Simulation summary

| Crystal | System | Method | Remark | Result |
|---|---|---|---|---|
| the reaction SiBr3I* → SiBr2I* + Br* on Si-terminated C49-TiSi2(021) (axes a < c < b) | - | harmonic transition-state theory on rev-vdW-DF2 | this method missed its lab check on barriers; the surface itself rearranges; a bond is so stretched that an adsorbate may be little more than its pieces | log10(k_rev/s⁻¹) at 300 °C, per site at unit coverages -2.7 |
| diamond-cubic germanium | substitutional N atom, at the measured lattice, charge 0, spin 1/2, about C3v symmetry, nucleus: Ge with 1 N at 2.12 Å and 3 Ge at 2.49 to 2.50 Å, with the most spin, mean of 3 alike | PBEsol on HSE06 geometries | probably depends on the cell's size; sensitive to the k-mesh | N↑ − N↓ in the atom's Voronoi cell 0.065 electrons |